| compound | space group | method | result |
|---|---|---|---|
| tetragonal CaNbRu2 | #123 | r2SCAN | mean Ca Bader volume 12.6 Å3; mean Nb Bader volume 13.0 Å3; mean Ru Bader volume 22.4 Å3 |
| tetragonal Pd2PtGe | #123 | r2SCAN | mean Pd Bader volume 14.7 Å3; mean Pt Bader volume 17.4 Å3; mean Ge Bader volume 12.9 Å3 |
| orthorhombic Sr2Pd6PTe | #59 | r2SCAN | mean Sr Bader volume 18.9 Å3; mean Pd Bader volume 21.7 Å3; mean P Bader volume 14.9 Å3; mean Te Bader volume 26.8 Å3 |
| cubic SrCaMgGa | #216 | r2SCAN | mean Sr Bader volume 22.0 Å3; mean Ca Bader volume 17.1 Å3; mean Mg Bader volume 33.3 Å3; mean Ga Bader volume 45.6 Å3 |
| KPuS2 | R-3m | r²SCAN+rVV10 | mean K Bader volume 21.0 Å3; mean Pu Bader volume 20.8 Å3; mean S Bader volume 32.7 Å3 |
| orthorhombic CaMgAgZn2 | #44 | r2SCAN | mean Ca Bader volume 15.1 Å3; mean Mg Bader volume 7.6 Å3; mean Ag Bader volume 31.4 Å3; mean Zn Bader volume 24.9 Å3 |
| AgAu2F8 | P-1 | r²SCAN+rVV10 | mean Ag Bader volume 15.2 Å3; mean Au Bader volume 16.8 Å3; mean F Bader volume 13.5 Å3 |
| NbRhPt4 | Cmmm | r2SCAN | mean Nb Bader volume 11.3 Å3; mean Rh Bader volume 14.2 Å3; mean Pt Bader volume 16.5 Å3 |
| monoclinic Sr6Ca2Mn5Fe3O24 | #3 | r²SCAN+U | mean Sr Bader volume 14.6 Å3; mean Ca Bader volume 11.6 Å3; mean Mn Bader volume 6.6 Å3; mean Fe Bader volume 6.6 Å3; mean O Bader volume 11.5 Å3 |
| tetragonal ZrIrAl5 | #123 | r2SCAN | mean Zr Bader volume 16.2 Å3; mean Ir Bader volume 39.8 Å3; mean Al Bader volume 12.6 Å3 |
| hexagonal europium disilicide | #191 | r2SCAN | mean Eu Bader volume 19.2 Å3; mean Si Bader volume 20.9 Å3 |
| tetragonal SrCaSn2P2 | #99 | r²SCAN+rVV10 | mean Sr Bader volume 18.7 Å3; mean Ca Bader volume 14.8 Å3; mean Sn Bader volume 29.1 Å3; mean P Bader volume 34.7 Å3 |
| Cs3Cd2Br5Cl2 | I4/mmm | r²SCAN+rVV10 | mean Cs Bader volume 39.1 Å3; mean Cd Bader volume 16.3 Å3; mean Br Bader volume 35.5 Å3; mean Cl Bader volume 38.0 Å3 |
| hexagonal La6PdSb2 | #189 | r²SCAN+rVV10 | mean La Bader volume 28.5 Å3; mean Pd Bader volume 31.7 Å3; mean Sb Bader volume 39.9 Å3 |
| tetragonal CaMnSb2 | #129 | r²SCAN+rVV10 | mean Ca Bader volume 14.8 Å3; mean Mn Bader volume 15.8 Å3; mean Sb Bader volume 35.9 Å3 |
| hexagonal NaLiBrCl | #186 | r²SCAN+rVV10 | mean Na Bader volume 9.3 Å3; mean Li Bader volume 3.8 Å3; mean Br Bader volume 43.5 Å3; mean Cl Bader volume 38.0 Å3 |
| monoclinic Mg4IrAg | #12 | r2SCAN | mean Mg Bader volume 7.2 Å3; mean Ir Bader volume 43.5 Å3; mean Ag Bader volume 35.8 Å3 |
| CaLaRh2 | P4/mmm | r2SCAN | mean Ca Bader volume 12.7 Å3; mean La Bader volume 20.5 Å3; mean Rh Bader volume 25.5 Å3 |
| monoclinic NaUTiO5 | #15 | r²SCAN+U | mean Na Bader volume 9.8 Å3; mean U Bader volume 15.6 Å3; mean Ti Bader volume 8.6 Å3; mean O Bader volume 18.9 Å3 |
| orthorhombic BaRh2In5 | #71 | r2SCAN | mean Ba Bader volume 28.5 Å3; mean Rh Bader volume 23.4 Å3; mean In Bader volume 23.6 Å3 |
| orthorhombic PdGeTe | #29 | r2SCAN | mean Pd Bader volume 19.0 Å3; mean Ge Bader volume 17.9 Å3; mean Te Bader volume 26.6 Å3 |
| monoclinic Ni3Rh2Pt4 | #12 | r2SCAN | mean Ni Bader volume 10.2 Å3; mean Rh Bader volume 13.8 Å3; mean Pt Bader volume 16.1 Å3 |
| monoclinic Ag4OF2 | #12 | r2SCAN | mean Ag Bader volume 16.5 Å3; mean O Bader volume 10.3 Å3; mean F Bader volume 11.8 Å3 |
| cubic Sr4CaNb3O12 | #229 | r2SCAN | mean Sr Bader volume 17.3 Å3; mean Ca Bader volume 9.9 Å3; mean Nb Bader volume 9.1 Å3; mean O Bader volume 14.1 Å3 |
| MoRu3 | Pmm2 | r2SCAN | mean Mo Bader volume 12.8 Å3; mean Ru Bader volume 14.4 Å3 |
| NaBaTiNbO6 | F-43m | r2SCAN | mean Na Bader volume 8.9 Å3; mean Ba Bader volume 20.1 Å3; mean Ti Bader volume 6.9 Å3; mean Nb Bader volume 8.8 Å3; mean O Bader volume 13.4 Å3 |
| tetragonal Fe2WAl | #123 | r2SCAN | mean Fe Bader volume 14.3 Å3; mean W Bader volume 15.6 Å3; mean Al Bader volume 7.8 Å3 |
| cubic Sr11In7 | #225 | r2SCAN | mean Sr Bader volume 27.2 Å3; mean In Bader volume 58.2 Å3 |
| YScAu | Pnma | r2SCAN | mean Y Bader volume 17.7 Å3; mean Sc Bader volume 13.0 Å3; mean Au Bader volume 40.5 Å3 |
| cubic LiEu2(CN2)Br3 | #227 | r2SCAN | mean Li Bader volume 4.0 Å3; mean Eu Bader volume 20.0 Å3; mean C Bader volume 6.3 Å3; mean N Bader volume 15.6 Å3; mean Br Bader volume 36.3 Å3 |
| tetragonal CaMnFeP2 | #119 | r2SCAN | mean Ca Bader volume 13.7 Å3; mean Mn Bader volume 11.6 Å3; mean Fe Bader volume 12.4 Å3; mean P Bader volume 23.1 Å3 |
| monoclinic Y2NiP | #11 | r2SCAN | mean Y Bader volume 16.4 Å3; mean Ni Bader volume 22.7 Å3; mean P Bader volume 25.9 Å3 |